First-principles data

TiSi2 in Fddd, substitutional Ga on the Si site (Ga_Si)
functional: PBEsol on r2SCAN geometries
remark: not checked against measurements
heat of solution of gallium (references: bulk Ga and bulk Si): 0.65 eV

the bcc Mo(110) / bcc W(110) junction, listed from the bottom up, strained by up to 0.3%, close-packed rows parallel
functional: r2SCAN meta-GGA
remark: an idealized interface
interlayer spacing at the Mo (bottom)/W (top) interface: 2.23 angstrom
shortest Mo–W distance across the interface between the lower Mo and upper W slabs: 2.73 angstrom